1. amorphous In-Ga oxide (In:Ga = 3:1), O atom (bonded to 4 In; 3.35 Å from the defect) at an O vacancy (charge +2; the missing O was bonded to 4 In and 1 Ga; nearest metals Ga at 2.2 Å, In at 2.2 Å, In at 2.4 Å, In at 2.5 Å and In at 2.6 Å): HSE06 on r2SCAN geometries (remark: such values missed their lab check; a learned potential made the glass; includes a lasting rearrangement of the glass) quadrupole coupling C_Q of ¹⁷O -1.85 MHz